Calculations on the ligand transfer F* + AlCl(CH3)2 → Cl* + AlF(CH3)2, which hands Cl to a top Hf atom (originally bonded to 6 F) on (-111) surface of HfF4 (surface unit cell of 1.78 nm²) with HSE06-D3(BJ)//r2SCAN+rVV10 (remark: r2SCAN+rVV10 missed its lab check on barriers; a higher saddle may lie on the way; a lower path may exist; a more strongly bound state lies off this path) yield an overall barrier (largest rise from any state to a later one, desorption included) of 1.60 eV.

With HSE06-D3(BJ)//r2SCAN+rVV10, we obtain for the etch step *OH + *OH → *O + H2O(g) (H2O forming from OH and a neighbouring OH; once the site has reacted with 2 HF) on clean monoclinic ZrO2(-111) surface (surface unit cell of 1.33 nm²) (remark: not checked against measurements; a better way to the gas may need less; the initial surface may have a lower form) an overall barrier (largest rise from any state to a later one, desorption included) of 2.85 eV.

With RPBE on rescaled rev-vdW-DF2 geometries, we obtain for outward hopping of atomic C at the Mo(100) facet (C_sub → C_ads at 1.3 atoms nm⁻², minimum-energy sites, subsurface site taken within the first 2.15 Å) (remark: the same calculation in rev-vdW-DF2 missed its lab check) an overall barrier (without zero-point energy) of 2.13 eV.

With r2SCAN+rVV10, we obtain for the ligand transfer Cl* + Sn(acac)2 → acac* + SnCl(acac), which hands acac to a top Cu atom (originally bonded to 3 Cl) on (110) surface of CuCl (surface unit cell of 1.60 nm²) (remark: this method missed its lab check on barriers; a higher saddle may lie on the way; a lower path may exist; the product has a lower form; the saddle may be that of another motion; the whole slab distorted, so it may not be the real surface) an overall barrier (largest rise from any state to a later one, desorption included) of 2.25 eV.

Calculations on fluorine in-diffusion at Rh(100) (F coverage 1.7 nm⁻², inward, lowest-energy surface site → lowest-energy site at 2.15–4.3 Å depth) with BEEF-vdW on rescaled rev-vdW-DF2 geometries (remark: not checked against measurements; the saddle leads to a state with a displaced host atom) yield an overall barrier (without zero-point energy) of 5.16 eV.

With HSE06-D3(BJ)//r2SCAN+rVV10, we obtain for the reaction O-H* + Ta(OEt)5 → O-Ta(OEt)4* + EtOH (first ligand exchange) on (101)-oriented alpha-cristobalite SiO2 with a silanol number of 4.9 OH/nm2 (all single silanols) (1.63 nm² surface cell) (remark: r2SCAN+rVV10 missed its lab check on barriers; the path ends above the lowest product, and the step's own rise may be far lower) an overall barrier (largest rise from any state to a later one, desorption included) of 1.01 eV.

With rev-vdW-DF2//r2SCAN+rVV10, we obtain for the etch step *GaF + *NH + HF(g) + HF(g) → *GaF-F + *NH-H + HF(g) (HF splitting its H-F bond over GaF and NH, with a second HF as the proton's relay) on GaN(10-10) with each surface Ga terminated by one F and each surface N by one H (0.99 nm² supercell) (remark: not checked against measurements; a better way to the gas may need less; a higher saddle may lie on the way; a lower path may exist; the saddle covers only a later part of the step) an overall barrier (largest rise from any state to a later one, desorption included) of 2.36 eV.

Calculations on near-surface O migration away from the bulk at stepped Ir(211) (11 O adatoms per cell (15.1 nm⁻²), the most weakly bound one resurfacing from its preferred site at most 2.15 Å deep to its preferred surface site while the rest remain adsorbed) with BEEF-vdW on rescaled rev-vdW-DF2 geometries (remark: not checked against measurements) yield an overall barrier (without zero-point energy) of 2.32 eV.

With r2SCAN+rVV10 on rescaled rev-vdW-DF2 geometries, we obtain for inward diffusion of O at the Si/Ti-terminated C54-TiSi2(131) surface (axes a < b < c, the most weakly bound atom of an adsorbed layer of 9.5 O atoms/nm² (7 per cell), with the others left on the surface, from its most stable site on the surface to that up to 2.15 Å deep) (remark: not checked against measurements) an overall barrier (without zero-point energy) of 1.00 eV.

Calculations on N diffusion away from the bulk at the Al-terminated Al3Ta(110) surface (1.4 N atoms/nm², from the lowest-energy site at a depth of 2.15–5 Å to the lowest-energy site within 2.15 Å below the surface) with RPBE on rescaled rev-vdW-DF2 geometries (remark: not checked against measurements) yield an overall barrier (without zero-point energy) of 1.03 eV.

Calculations on the etch step (*N)2(*NH)Sn(NH2) + HF(g) + H2O(g) → (*N)2(*NH)SnF + H2O(g) + NH3(g) (HF replacing NH2, with H2O as the proton's relay; Sn in place of the reacting Si atom) on β-Si3N4(0001) slab capped with 6.0 NH2/nm² and 6.0 NH/nm² (1.50 nm² supercell) with HSE06-D3(BJ)//r2SCAN+rVV10 with a ωB97M-V cluster correction (remark: r2SCAN+rVV10 missed its lab check on barriers) yield an overall barrier (largest rise from any state to a later one, desorption included) of 0.93 eV.

Calculations on the reaction O-H* + SiH2(NEt2)2 → O-SiH2(NEt2)* + HNEt2 (first ligand exchange) on hydroxylated bixbyite In2O3(111), with 3.4 bridging OH per nm² (1.78 nm² cell) with rev-vdW-DF2//r2SCAN+rVV10 (remark: r2SCAN+rVV10 missed its lab check on barriers; no saddle was found; the barrier from the intact adsorbed state is unknown) yield an overall barrier (largest rise from any state to a later one, desorption included) of 0.24 eV.

Calculations on N diffusion away from the bulk at the Al-terminated NiAl(100) surface (3 N adatoms per cell (4.5 nm⁻²), the most weakly bound one resurfacing from its preferred site at most 2.15 Å deep to its preferred surface site while the rest remain adsorbed) with RPBE on rescaled rev-vdW-DF2 geometries (remark: not checked against measurements) yield an overall barrier (without zero-point energy) of 0.02 eV.

With r2SCAN+rVV10, we obtain for the etch step *OH + *OH → *O + H2O(g) (H2O forming from OH and a neighbouring OH; once the site has reacted with 2 HBr) on α-Al2O3 (1-102) surface without adsorbates (1.22 nm² supercell) (remark: not checked against measurements; a higher saddle may lie on the way; includes a rearrangement after desorption; the initial surface may have a lower form) an overall barrier (largest rise from any state to a later one, desorption included) of 3.02 eV.

With HSE06-D3(BJ)//r2SCAN+rVV10, we obtain for the ligand transfer F* + Al(CH3)3 → CH3* + AlF(CH3)2, which hands CH3 to a top Y atom (originally bonded to 3 O and 3 F) on fluorinated bixbyite Y2O3(111), with 3.1 F per nm² (1.94 nm² cell) (remark: r2SCAN+rVV10 missed its lab check on barriers; a higher saddle may lie on the way; a lower path may exist; the barrier may be largely the molecule's release from another site; the reagent may bind far more strongly at the surface's O; the saddle may be that of another motion) an overall barrier (largest rise from any state to a later one, desorption included) of 2.97 eV.

Calculations on the reaction B(C2H5)2* → BC2H5* + H* + C2H4(g) (β-hydride elimination; the group's β H atom goes to a surface Ge atom that is three or more bonds from its site) at the two atoms of one dimer (Ge-B(C2H5)2 and Ge-H) on otherwise clean germanium (001)-(2×1) surface (surface cell area 2.56 nm²) with RPBE//r2SCAN+rVV10 (remark: not checked against measurements; a spin crossing wasn't calculated; the saddle covers only part of the step) yield an overall barrier (largest rise from any state to a later one, desorption included) of 2.09 eV.

With rev-vdW-DF2//r2SCAN+rVV10, we obtain for the ligand transfer F* + SiHCl(CH3)2 → Cl* + SiHF(CH3)2, which hands Cl to a top Sc atom (originally bonded to 5 F) on ScF3(100), fivefold site (surface unit cell of 1.62 nm²) (remark: r2SCAN+rVV10 missed its lab check on barriers; a lower path may exist; a more strongly bound state lies off this path) an overall barrier (largest rise from any state to a later one, desorption included) of 0.72 eV.

With rev-vdW-DF2//r2SCAN+rVV10, we obtain for the etch step (*As)2(*AsF)InF → the surface without it + InF(g) (InF leaving; once the site has reacted with 1 F2) on InAs (110) surface, no adsorbates (surface unit cell of 1.57 nm²) (remark: not checked against measurements; a higher saddle may lie on the way; a spin crossing wasn't calculated; it's only for a move to another site; the saddle may be that of another motion) an overall barrier (largest rise from any state to a later one, desorption included) of 1.65 eV.

With RPBE//r2SCAN+rVV10, we obtain for the ligand transfer F* + HCl → Cl* + HF, which hands Cl to the added Ga atom (originally bonded to 6 F) on GaF3(01-12) with a single extra GaF3 formula unit (surface unit cell of 2.01 nm²) (remark: r2SCAN+rVV10 missed its lab check on barriers; a barrierless path may exist; a surface atom is also pulled from its site; the product has a lower form; the saddle may be that of another motion) an overall barrier (largest rise from any state to a later one, desorption included) of 0.69 eV.

Calculations on O diffusion away from the bulk at the Sc-terminated ScSi(010) surface (c < a < b, 1.7 O nm⁻², lowest-energy site ≤ 2.15 Å deep to lowest-energy surface site) with RPBE on rescaled rev-vdW-DF2 geometries (remark: not checked against measurements; run without spin, though it may be magnetic) yield an overall barrier (without zero-point energy) of 1.24 eV.

With RPBE on rescaled rev-vdW-DF2 geometries, we obtain for inward diffusion of O at the Si/Ti-terminated Ti5Si3(0001) surface (the most weakly bound atom of an adsorbed layer of 4.2 O atoms/nm² (2 per cell), with the others left on the surface, from its most stable site up to 2.15 Å deep to that 2.15 to 4.3 Å deep) (remark: not checked against measurements) an overall barrier (without zero-point energy) of 1.87 eV.

Calculations on the etch step (*C)3CH + OH(g) → (*C)3C• + H2O(g) (OH• taking H) on diamond(111), with one H on each top C atom (0.88 nm² cell) with ωB97M-V//r2SCAN+rVV10 (remark: r2SCAN+rVV10 missed its lab check on barriers; no saddle was found; semilocal DFT tends to lower or remove radicals' barriers) yield an overall barrier (largest rise from any state to a later one, desorption included) of 0.30 eV.

With rev-vdW-DF2, we obtain for inward diffusion of O at the Si/Ti-terminated TiSi(210) surface (axes b < c < a, the most weakly bound atom of an adsorbed layer of 10.3 O atoms/nm² (10 per cell), with the others left on the surface, from its most stable site up to 2.15 Å deep to that 2.15 to 4.3 Å deep) (remark: not checked against measurements) an overall barrier (without zero-point energy) of 2.80 eV, a zero-point correction to the barrier of -0.02 eV and a rate prefactor (300 °C) of 6.8e+12 s⁻¹.

Calculations on the ligand transfer F* + SiH4 → H* + SiH3F, which hands H to a top Hf atom (originally bonded to 5 F and 3 O) on F-covered monoclinic HfO2(-111), 18.3 F atoms/nm² (surface unit cell of 1.31 nm²) with r2SCAN+rVV10 (remark: this method missed its lab check on barriers; the product has a lower form; the starting site has a lower form; the surface is metastable, as it has a lower form) yield an overall barrier (largest rise from any state to a later one, desorption included) of 1.39 eV.